Crystal & Symmetry & Case & Theory & Result \\
\hline
KH2PO3S & Cm & - & DFT (PBEsol) & shortest distance from K to its first shell of neighbours 2.829 Å; longest distance from K to its first shell of neighbours 3.024 Å \\
monoclinic NbTaK₂O₆ & Pm & - & DFT (PBEsol) & shortest distance from K to its first shell of neighbours 2.752 Å; longest distance from K to its first shell of neighbours 2.908 Å \\
monoclinic Sn₂K₂Se₅ & C2/c & - & DFT (r2SCAN) & shortest distance from K to its first shell of neighbours 3.284 Å; longest distance from K to its first shell of neighbours 4.253 Å \\
KCuH3 & I4/mcm & +2.4% uniaxial strain along [110], other dimensions held & DFT (PBEsol) & shortest distance from K to its first shell of neighbours 2.692 Å; longest distance from K to its first shell of neighbours 2.864 Å \\
orthorhombic KNbO₃ (potassium niobate) & Amm2 & +0.75% shear strain between [100] and [010] & DFT (PBEsol) & shortest distance from K to its first shell of neighbours 2.738 Å \\